Computed values

When V_Ba× in Ba₂LaO₇Ti₂ (I4/mmm, tetragonal) (24-atom cell, from the pure elements) is calculated with MACE-MPA-0 (machine-learned potential), the defect formation energy is 2.14 eV. When v_Fe× in wolframite-type FeO₄V (24-atom cell, from the pure elements) is calculated with HSE06 (remark: not the ground state), the defect formation energy is 8.59 eV. We ran HSE06 on Hf_V× (4-fold site) in HfP₄V₆ (P6̄m2, hexagonal) (33-atom cell, from the pure elements) (remark: doubtful: it includes the strain energy of another functional's geometry) and found that its defect formation energy is 1.27 eV. When a neutral Ca interstitial in CaIn2SnO6 (R3) (30-atom cell, from the pure elements) is calculated with PBEsol, the defect formation energy is 0.14 eV. We ran r2SCAN+SOC on V_Sb× (5-fold site) in CaPd₄Sb₃Sr₂ (P4̄m2, tetragonal) (30-atom cell, from the pure elements) (remark: doubtful: it includes the strain energy of another functional's geometry) and found that its defect formation energy is 2.60 eV. We ran r2SCAN on W_Ta× in Ta₃W (R3̄m, rhombohedral) (32-atom cell, W-rich) and found that its defect formation energy is -0.23 eV. When a neutral O vacancy (next to 3 Al and 1 Ti) in Al4TiGeO10 (Amm2) (48-atom cell, from the pure elements) is calculated with HSE06, the defect formation energy is 6.62 eV. We ran r2SCAN on V_Te× (site 1 of 7) in Be₂Hg₅Te₇ (Cm, monoclinic) (42-atom cell, from the pure elements) and found that its defect formation energy is 1.25 eV. When a neutral Y interstitial in Y6NiIn2 (P-62m) (27-atom cell, from the pure elements) is calculated with HSE06 (remark: doubtful: it includes the strain energy of another functional's geometry), the defect formation energy is 2.05 eV. When V_Zn× (next to 1 Ag, 1 Hf and 12 Zn) in AgHfZn₁₄ (Amm2, orthorhombic) (32-atom cell, from the pure elements) is calculated with HSE06 (remark: doubtful: it includes the strain energy of another functional's geometry), the defect formation energy is 0.73 eV. We ran PBEsol on a neutral Ta vacancy in TaMo4 (I4/mmm) (25-atom cell, Ta-rich) and found that its defect formation energy is 4.52 eV. We ran r2SCAN on a neutral Mg-on-Hf antisite in MgHf2Pd9 (P4/mmm) (24-atom cell, from the pure elements) and found that its defect formation energy is 1.89 eV.